Simulation summary

With r2SCAN+rVV10, we obtain for the reaction Ru(acac)2(CO)2 → Ru(acac)2(CO)* + CO* (Ru(acac)2(CO)2 = bis(acetylacetonato)dicarbonylruthenium) at a full inhibitor layer of acetylacetone (enol) (bound by Hacac → C5H7O2* + ½ H2; 2.5 per nm²) on bare Ru(0001) surface (in-plane cell area 1.57 nm²) (remark: not checked against measurements; other bonds change too) a ΔE, separated reactants → adsorbed products of 0.17 eV. With optB88-vdW//r2SCAN+rVV10, we obtain for the reaction MoCl5 → MoCl4* + Cl* at a full inhibitor layer of 1,3-diisopropylimidazol-2-ylidene (bound by IiPr → C9H15N2* + ½ H2; 2.0 per nm²) on bare Mo(110) surface (in-plane cell area 1.54 nm²) (remark: not checked against measurements; the reference layer relaxed to a lower form) a ΔE, separated reactants → adsorbed products of -2.28 eV. With rev-vdW-DF2//r2SCAN+rVV10, we obtain for the reaction [C4H9S]* + Ru(tmm)(CO)3 → [C4H9S]Ru(tmm)(CO)2* + CO (Ru(tmm)(CO)3 = tricarbonyl(trimethylenemethane)ruthenium) at a full inhibitor layer of butanethiol (bound by BuSH + OH* → C4H9S* + H2O; 5.8 per nm²), less one molecule per cell, on hydroxylated hexagonal La2O3(0001), with 10.0 OH per nm² (1.20 nm² cell) (remark: not checked against measurements; other bonds change too; the slab has a lower form; the surface has many forms, and lower ones may exist) a ΔE, separated reactants → adsorbed products of 2.09 eV and an overall energy change of reaction from isolated reactants to isolated products of 2.11 eV. With r2SCAN+rVV10, we obtain for the reaction Mo(cht)(CO)3 → Mo(cht)(CO)2* + CO (Mo(cht)(CO)3 = tricarbonyl(cycloheptatriene)molybdenum) on amorphous WO3 with 4.1 OH per nm² (a model of tungsten's native oxide) (1.46 nm² cell) (remark: not checked against measurements; one patch of a glass that a learned potential made) an overall energy change of reaction from isolated reactants to isolated products of 0.56 eV and a ΔE, separated reactants → separated products, annealed surface of 0.45 eV. Calculations on the reaction Ru(tmm)(CO)3 → Ru(tmm)(CO)2* + CO* (Ru(tmm)(CO)3 = tricarbonyl(trimethylenemethane)ruthenium) at a full inhibitor layer of pyridine (bound by pyridine → C5H4N* + ½ H2; 4.2 per nm²), less one molecule per cell, on bare Pt(111) (1.67 nm² cell) with optB88-vdW//r2SCAN+rVV10 (remark: not checked against measurements; the inhibitors move aside, over an unknown barrier) yield a ΔE, separated reactants → adsorbed products of -0.82 eV. With optB88-vdW//r2SCAN+rVV10, we obtain for the reaction Ru(tmm)(CO)3 → Ru(tmm)(CO)2* + CO* (Ru(tmm)(CO)3 = tricarbonyl(trimethylenemethane)ruthenium) at a full inhibitor layer of (dimethylamino)trimethylsilane (bound by SiMe3(NMe2) → SiC5H14N* + ½ H2; 1.9 per nm²) on bare Cu(110) surface (in-plane cell area 1.08 nm²) (remark: not checked against measurements) a ΔE, separated reactants → adsorbed products of 0.28 eV. With r2SCAN+rVV10, we obtain for the reaction C3H4F3S* + H* → CF3C2H4SH at a full inhibitor layer of CF3C2H4SH (bound by CF3C2H4SH + OH* → C3H4SF3* + H2O; 3.3 per nm²) on amorphous HfO2 with 6.7 OH per nm² (1.19 nm² cell) (remark: this method missed its lab check on layers' densities and losses; one patch of a glass that a learned potential made) a reaction energy excluding product desorption of 1.02 eV, a reaction energy with products at infinite separation of 2.40 eV and an E_des of the gaseous product of 1.38 eV. With r2SCAN+rVV10, we obtain for the reaction O-H* + Ru(tmm)(CO)3 → O-Ru(CO)3(tmm·H)* (Ru(tmm)(CO)3 = tricarbonyl(trimethylenemethane)ruthenium) at a full inhibitor layer of butanethiol (bound by BuSH + OH* → C4H9S* + H2O; 4.1 per nm²), less one molecule per cell, on amorphous MoO3 with 4.1 OH per nm² (a model of molybdenum's native oxide) (1.46 nm² cell) (remark: not checked against measurements; one patch of a glass that a learned potential made) a ΔE, separated reactants → adsorbed products of -0.57 eV. With r2SCAN+rVV10, we obtain for the reaction O-H* + Ru(tmm)(CO)3 → O-Ru(CO)3(tmm·H)* (Ru(tmm)(CO)3 = tricarbonyl(trimethylenemethane)ruthenium) on hydroxylated rutile SnO2 (110) slab with 4.7 terminal OH/nm² and 4.7 bridging OH/nm² (in-plane cell area 1.29 nm²) (remark: not checked against measurements; other bonds change too; sensitive to the slab's thickness) a ΔE, separated reactants → adsorbed products of -0.36 eV. With optB88-vdW//r2SCAN+rVV10, we obtain for the reaction NH2* + HexSH → C6H13S* + NH3 (HexSH = hexanethiol) on amorphous Si3N4 with 4.3 NH2 and 4.3 NH per nm² (1.16 nm² cell) (remark: not checked against measurements; its edge-sharing tetrahedra may be unusually reactive; one patch of a glass that a learned potential made; the slab has a lower form) a ΔE, separated reactants → adsorbed products of -1.11 eV and an E_des of the gaseous product of 0.58 eV. With RPBE//r2SCAN+rVV10, we obtain for the reaction C8H20NSi* → CH2* + C7H18NSi* at a full inhibitor layer of (tert-butyl)(dimethylamino)dimethylsilane (bound by SiMe2(tBu)(NMe2) → SiC8H20N* + ½ H2; 2.0 per nm²) on bare W(110) surface (in-plane cell area 1.48 nm²) (remark: r2SCAN+rVV10 missed its lab check on layers' densities and losses; the products may lie far above their lowest places) a reaction energy excluding product desorption of 0.48 eV. With HSE06-D3(BJ)//r2SCAN+rVV10, we obtain for the reaction O-H* + Ru(acac)3 → O-Ru(acac)2* + Hacac (Ru(acac)3 = tris(acetylacetonato)ruthenium) on hydroxylated m-ZrO2(-111) with 4.5 × 10¹⁴ bridging OH/cm² (in-plane cell area 1.33 nm²) (remark: not checked against measurements) a ΔE, separated reactants → adsorbed products of -1.62 eV, an overall energy change of reaction from isolated reactants to isolated products of 0.14 eV, a ΔE, separated reactants → separated products, annealed surface of -1.29 eV and an E_des of the gaseous product of 1.76 eV. With HSE06-D3(BJ)//r2SCAN+rVV10, we obtain for the reaction MoOCl4 → MoOCl3* + Cl* on H-capped germanium (100)-(2×1) surface, one H on each atom of the dimers (in-plane cell area 1.28 nm²) (remark: not checked against measurements) a ΔE, separated reactants → adsorbed products of -0.49 eV. With rev-vdW-DF2//r2SCAN+rVV10, we obtain for the reaction HfCl4 → HfCl3* + Cl* at a full inhibitor layer of (dimethylamino)trimethylsilane (bound by SiMe3(NMe2) + H* → SiC3H9* + C2H7N; 2.8 per nm²) on (0001) facet of wurtzite-type ZnO bearing 5.6 bridging hydroxyl (OH) groups per square nanometer (in-plane cell area 1.44 nm²) (remark: not checked against measurements; a product has no bond to the surface, and might desorb; a surface atom is drawn up, over an unknown barrier; the polar slab has an unscreened field) a ΔE, separated reactants → adsorbed products of -0.49 eV. Calculations on the reaction Mo(CO)6 → Mo(CO)5* + CO* at a full inhibitor layer of acetylacetone (enol) (bound by Hacac → C5H7O2* + ½ H2; 3.4 per nm²), less one molecule per cell, on bare TiN(100) (1.78 nm² cell) with rev-vdW-DF2//r2SCAN+rVV10 (remark: not checked against measurements) yield a ΔE, separated reactants → adsorbed products of 0.21 eV. With ωB97M-V//r2SCAN+rVV10, we obtain for the reaction CoCp(CO)2 → Co(C5H5)(CO)* + CO (CoCp(CO)2 = dicarbonyl(cyclopentadienyl)cobalt) at a full inhibitor layer of (dimethylamino)trimethylsilane (bound by SiMe3(NMe2) + H* → SiC3H9* + C2H7N; 2.8 per nm²), less one molecule per cell, on non-crystalline SiO2 with 4.1 surface OH groups per square nanometer (in-plane cell area 1.45 nm²) (remark: not checked against measurements; one patch of a glass that a learned potential made; the slab has a lower form) a ΔE, separated reactants → adsorbed products of 0.90 eV and an overall energy change of reaction from isolated reactants to isolated products of 0.90 eV. Calculations on the reaction Ru(chd)(CO)3 → Ru(CO)3* + chd* (Ru(chd)(CO)3 = tricarbonyl(1,3-cyclohexadiene)ruthenium) on amorphous-like RuO2 layer on Ru(0001) with 3.8 surface OH per nm² (modelling Ru's native oxide) (in-plane cell area 1.57 nm²) with RPBE//r2SCAN+rVV10 (remark: not checked against measurements; its electronic state is in doubt; one patch of a glass that a learned potential made) yield a ΔE, separated reactants → adsorbed products of 1.49 eV. Calculations on the reaction Ru(dmbd)(CO)3 → C9H9O3Ru* + H* (by C-H scission, on the surface's metal atoms; Ru(dmbd)(CO)3 = tricarbonyl(2,3-dimethylbutadiene)ruthenium) on bare cubic TaN(100), distorted (in-plane cell area 1.54 nm²) with rev-vdW-DF2//r2SCAN+rVV10 (remark: not checked against measurements; a structure isn't fully relaxed; its electronic state is in doubt; other bonds change too; the ideal slab's distortion is peculiar to this cell) yield a ΔE, separated reactants → adsorbed products of -2.67 eV. Calculations on the reaction O-H* + Mo(NtBu)2(NMe2)2 → O-Mo(NtBu)2(NMe2)* + HNMe2 (Mo(NtBu)2(NMe2)2 = bis(tert-butylimido)bis(dimethylamido)molybdenum) on w-CoO(0001) with a bridging OH density of 5.7 × 10¹⁴ cm⁻² (Co native oxide model) (in-plane cell area 1.40 nm²) with optB88-vdW//r2SCAN+rVV10 (remark: not checked against measurements; this method nearly closes the oxide's gap) yield a ΔE, separated reactants → adsorbed products of -2.54 eV, an overall energy change of reaction from isolated reactants to isolated products of -1.62 eV and an E_des of the gaseous product of 0.93 eV. Calculations on the reaction [C8H18O3P]H* + MoCl5 → [C8H18O3P]MoCl4* + HCl at a full inhibitor layer of octylphosphonic acid (bound by OctPO3H2 → OctPO3H2*; 4.5 per nm²) on non-crystalline Al2O3 with 7.2 surface OH groups per square nanometer (in-plane cell area 1.11 nm²) with rev-vdW-DF2//r2SCAN+rVV10 (remark: not checked against measurements; a chelated product may be lower; one patch of a glass that a learned potential made; the reference layer relaxed to a lower form; the slab has a lower form) yield an overall energy change of reaction from isolated reactants to isolated products of 1.98 eV. Calculations on the reaction Ge-H* + SiH3Cl → Ge-SiH3* + HCl on (2×1)-reconstructed Si0.5Ge0.5(100) with each dimer atom capped by one H (in-plane cell area 1.22 nm²) with HSE06-D3(BJ)//r2SCAN+rVV10 (remark: not checked against measurements; one random arrangement of the alloy) yield a ΔE, separated reactants → adsorbed products of 0.13 eV, an overall energy change of reaction from isolated reactants to isolated products of 0.33 eV and an E_des of the gaseous product of 0.20 eV. With optB88-vdW//r2SCAN+rVV10, we obtain for the reaction MoO2Cl2 → MoO2Cl* + Cl* on bare β-Mo2N(001) (in-plane cell area 1.44 nm²) (remark: not checked against measurements; its electronic state is in doubt; r2SCAN+rVV10's magnetism here may be an artefact; the slab has a lower form) a ΔE, separated reactants → adsorbed products of -4.82 eV.